{"compound": "a-InZnO (In:Zn = 2:1)", "system": "In atom (bonded to 6 O at 2.10 to 2.30 Å) (the lower in coupling of 2 such), pristine, quenched model 3", "method": "r²SCAN", "remark": "such values missed their lab check, which had only other elements; a learned potential made the glass", "quadrupole coupling C_Q of ¹¹⁵In [MHz]": 136, "field-gradient asymmetry η": 0.89}
{"compound": "a-InZnO (In:Zn = 5:1)", "system": "In atom (bonded to 6 O; 3.67 Å from the defect) at an O vacancy (charge +2; the missing O was bonded to 3 In; nearest metals In at 2.3 Å, In at 2.5 Å, In at 3.2 Å, In at 3.6 Å and In at 3.7 Å)", "method": "HSE06 on r2SCAN geometries", "remark": "such values missed their lab check, which had only other elements; a learned potential made the glass; includes a lasting rearrangement of the glass", "quadrupole coupling C_Q of ¹¹⁵In [MHz]": -294}
{"compound": "non-crystalline In–Ga–Zn oxide with [In]:[Ga]:[Zn] = 10:1:1", "system": "In atom (bonded to 5 O; 2.88 Å from the defect) at an O vacancy (charge +2; the missing O was bonded to 2 In and 1 Zn; nearest metals Zn at 2.2 Å, In at 2.3 Å, In at 2.9 Å, Ga at 3.0 Å and In at 3.6 Å)", "method": "LAK on r2SCAN geometries", "remark": "such values missed their lab check, which had only other elements; a learned potential made the glass", "quadrupole coupling C_Q of ¹¹⁵In [MHz]": 372}
{"compound": "a-InGaO (In:Ga = 2:1)", "system": "In atom (bonded to 6 O; 3.87 Å from the defect) at an O vacancy holding two H (charge +2; as one H on metal and a hydroxyl; the missing O was bonded to 1 In and 2 Ga; nearest metals Ga at 2.0 Å, Ga at 2.1 Å, In at 2.4 Å, In at 3.0 Å and Ga at 3.7 Å)", "method": "HSE06 on r2SCAN geometries", "remark": "such values missed their lab check, which had only other elements; a learned potential made the glass", "quadrupole coupling C_Q of ¹¹⁵In [MHz]": 208}
{"compound": "a-InGaO (In:Ga = 1:1)", "system": "In atom (bonded to 5 O; 2.95 Å from the defect) at interstitial H (charge +1; as a hydroxyl; nearest metals Ga at 2.4 Å, In at 2.6 Å, In at 2.6 Å, In at 2.7 Å and In at 2.9 Å)", "method": "r²SCAN", "remark": "such values missed their lab check, which had only other elements; a learned potential made the glass", "quadrupole coupling C_Q of ¹¹⁵In [MHz]": 287, "field-gradient asymmetry η": 0.69}
{"compound": "a-InGaO (In:Ga = 3:1)", "system": "In atom (bonded to 5 O and 1 H; to 5 O without the defect; 2.31 Å from the defect) at an O vacancy with one H 2.6 Å away (charge -1; as H on metal; the missing O was bonded to 3 In; the metals nearest to the vacant site are In at 1.6 Å, In at 2.2 Å, In at 2.5 Å, In at 2.8 Å and Ga at 3.0 Å)", "method": "HSE06 on r2SCAN geometries", "remark": "such values missed their lab check, which had only other elements; a learned potential made the glass; it may ionize in a larger cell; metals trap two of the electrons, and in HSE06 such forms are almost never as stable as charge +1", "quadrupole coupling C_Q of ¹¹⁵In [MHz]": 311}
{"compound": "non-crystalline In–Ga–Zn oxide with [In]:[Ga]:[Zn] = 3:2:1", "system": "In atom (bonded to 6 O at 2.09 to 2.36 Å), pristine, quenched model 4", "method": "HSE06 on r2SCAN geometries", "remark": "such values missed their lab check, which had only other elements; a learned potential made the glass", "quadrupole coupling C_Q of ¹¹⁵In [MHz]": 333}
{"compound": "non-crystalline In2O3", "system": "In atom (neighbours O at 2.05, 2.06, 2.19 and 2.45 Å; H at 1.83 Å; nearest metal In at 3.12 Å; 1.83 Å from the defect) at an O vacancy holding one H (charge +1; as H on metal; the missing O was bonded to 4 In; nearest metals In at 2.0 Å, In at 2.3 Å, In at 2.4 Å, In at 2.8 Å and In at 4.0 Å)", "method": "LAK on r2SCAN geometries", "remark": "such values missed their lab check, which had only other elements; a learned potential made the glass", "quadrupole coupling C_Q of ¹¹⁵In [MHz]": -275, "field-gradient asymmetry η": 0.44}